Calculated properties

r²SCAN predicts that HfCu₂S₃ (P2₁/m, #11) has a formation energy of -1.05 eV per atom.

r2SCAN+D3(BJ) gives RhTeBr (P3m1, #156) a calculated smallest direct gap of 1.430 eV.

r2SCAN+D3(BJ) gives Ga6AlInAs6Sb2 (Pm) (remark: doubtful: it includes the strain energy of another functional's geometry) a formation energy of -0.37 eV per atom.

HSE06 predicts that the La_Y defect in CuPt₃Y₂ (P6₃/mmc, #194) (sublattice concentration 1/12) has a substitution energy of 0.39 eV.